First-principles data

Q: What does DFT-LDA give for triclinic Na6Ca3Ge3Se2Br16 (space group P1) (far pair) (remark: doubtful: it includes the strain energy of another functional's geometry)?
A: The interaction energy of the pair (negative for attraction) is -0.308 eV.

Task: estimate the PET-OMat-S (machine-learned potential) result for monoclinic Ag9Cu9Al16In2 (space group Cm) (middle pair).
Answer: interaction energy of the pair (negative for attraction) -0.089 eV

Task: estimate the DFT (PBEsol) result for monoclinic CdAg5Al10 (space group Cm) (close pair) (remark: doubtful: the cells may differ in a second way, such as a distortion that only some of them made, so their differences needn't come from the stated change).
Answer: interaction energy of the pair (negative for attraction) -0.175 eV

Q: What does r2SCAN meta-GGA give for Y4Ru6SiGe9 (space group P1) (far pair) (remark: doubtful: the reference from which the result counts may be unsound)?
A: The interaction energy of the pair (negative for attraction) is 0.098 eV.

Task: estimate the CHGNet 0.3.0 (machine-learned potential) result for Ga6Al15Si2P19 (space group Cm) (close pair).
Answer: interaction energy of the pair (negative for attraction) -0.115 eV

Q: What does MACE-MPA-0 (machine-learned potential) give for monoclinic Ti9Ge2Te16 (space group C2/m) (middle pair) (remark: doubtful: it includes the strain energy of another functional's geometry)?
A: The interaction energy of the pair (negative for attraction) is -0.122 eV.

Q: What does mBEEF give for monoclinic Mg7CuSi4 (space group Cm) (middle pair) (remark: doubtful: it includes the strain energy of another functional's geometry)?
A: The interaction energy of the pair (negative for attraction) is 0.550 eV.

Q: What does DFT (PBEsol) give for triclinic Ca9Mg9Pd16Au2Si18 (space group P1) (middle pair) (remark: doubtful)?
A: The interaction energy of the pair (negative for attraction) is 0.017 eV.

Task: estimate the SOGGA result for triclinic NaAl11N12 (space group P1) (close pair) (remark: doubtful: it includes the strain energy of another functional's geometry).
Answer: interaction energy of the pair (negative for attraction) -0.072 eV

Task: estimate the r²SCAN+SOC result for triclinic Y2NiPd7P4 (space group P-1) (close pair) (remark: doubtful: it includes the strain energy of another functional's geometry).
Answer: interaction energy of the pair (negative for attraction) -0.047 eV

Task: estimate the SevenNet-0 (machine-learned potential) result for monoclinic ErV8B6 (space group Pm) (far pair).
Answer: interaction energy of the pair (negative for attraction) 0.124 eV

Task: estimate the r²SCAN+rVV10 result for ReGe5N6O3 (space group P1) (far pair) (remark: doubtful: it includes the strain energy of another functional's geometry).
Answer: interaction energy of the pair (negative for attraction) -0.088 eV

Task: estimate the r²SCAN+rVV10 result for Ga12Al9Ge2P19 (space group P1) (middle pair) (remark: doubtful: it includes the strain energy of another functional's geometry).
Answer: interaction energy of the pair (negative for attraction) 0.179 eV

Task: estimate the HSE06 hybrid DFT result for Ti2Nb6GaB7 (space group Cm) (far pair) (remark: doubtful: it includes the strain energy of another functional's geometry).
Answer: interaction energy of the pair (negative for attraction) 0.006 eV

Q: What does r²SCAN+D3(BJ) give for trigonal Nb2Pt2S7Br (space group P3m1) (middle pair)?
A: The interaction energy of the pair (negative for attraction) is 1.014 eV.

Q: What does rVV10 give for Ge14Sb2Se19 (space group P1) (close pair) (remark: doubtful: the cells may differ in a second way, such as a distortion that only some of them made, so their differences needn't come from the stated change)?
A: The interaction energy of the pair (negative for attraction) is -1.009 eV.

Q: What does SevenNet-l3i5 (machine-learned potential) give for monoclinic SrHf14Si9 (space group C2/m) (middle pair)?
A: The interaction energy of the pair (negative for attraction) is -0.200 eV.

Task: estimate the SevenNet-0 (machine-learned potential) result for Ti8FeCo7 (space group I4/mmm) (close pair).
Answer: interaction energy of the pair (negative for attraction) -0.019 eV

Q: What does PET-OMat-S (machine-learned potential) give for orthorhombic TaPd11Sn4 (space group Ama2) (far pair)?
A: The interaction energy of the pair (negative for attraction) is -0.038 eV.

Task: estimate the HSE06+D3(BJ) result for Ta6GeSe11 (space group P-62m) (close pair) (remark: doubtful: it includes the strain energy of another functional's geometry).
Answer: interaction energy of the pair (negative for attraction) -0.683 eV

Task: estimate the PET-OMat-S (machine-learned potential) result for triclinic Ba6Ni2SiO7 (space group P1) (far pair).
Answer: interaction energy of the pair (negative for attraction) -4.622 eV

Task: estimate the HSE06 hybrid DFT result for rhombohedral Ta8CuN9 (space group R3m) (middle pair) (remark: doubtful: it includes the strain energy of another functional's geometry).
Answer: interaction energy of the pair (negative for attraction) 0.425 eV

Task: estimate the r2SCAN meta-GGA result for CdIn5Ga2As6Sb2 (space group Cm) (far pair) (remark: doubtful).
Answer: interaction energy of the pair (negative for attraction) 0.018 eV

Task: estimate the DFT-LDA result for triclinic Sr3Hf3HO8 (space group P1) (close pair) (remark: doubtful: it includes the strain energy of another functional's geometry).
Answer: interaction energy of the pair (negative for attraction) -0.760 eV